crystal & space group & case & method & vacuum work function [eV] \\
\hline
La3GaO & Pm-3m & (110) surface, ending in half a plane of La over LaGaO & r²SCAN+rVV10 & 2.55 \\